Computed values

| Crystal | Symmetry | Case | Functional | Electronic DOS in a window of about ±0.2 eV centered on the Fermi energy [states/eV per atom] | Average v_F [10⁵ m/s] |
|---|---|---|---|---|---|
| Al2Ta | P6/mmm, no. 191 | using the ZrAl2 cell parameters | HSE06 | 0.872 | 3.914 |